Calculated properties

TaNb2Cr2N5 in Imm2, at 5 GPa by DFT-r2SCAN -> longest distance from Cr to its first shell of neighbours 2.135 Å, change in volume -1.701 %
molybdenum chromium carbide (Mo2Cr3C2) in C2/m, uniaxial strain ∥ [100]: -1.2% by DFT-r2SCAN -> longest distance from Cr to its first shell of neighbours 2.100 Å, mean transverse strain 0.413 %
Cr2Sc2CSi2 in C2/m, uniaxial strain ∥ [001]: +3% by DFT-r2SCAN -> longest distance from Cr to its first shell of neighbours 1.880 Å, mean transverse strain -0.885 %